Simulation summary

Calculations on Pt4S3Se5 (P3m1) (+1% biaxial strain in the (0001) plane) with rVV10 yield a lowest zone-center optical phonon frequency (negative if imaginary) of 25.61 cm-1.
Calculations on AlBN2 (Cm) (-1.5% biaxial strain in the (001) plane) with r2SCAN+rVV10 yield a lowest zone-center optical phonon frequency (negative if imaginary) of 244.6 cm-1, a mean phonon thermal conductivity κ_ph at a temperature of 300 K of 229.8 W m-1 K-1 and a κ_l,avg (300 K, no isotope scattering) of 237.8 W m-1 K-1.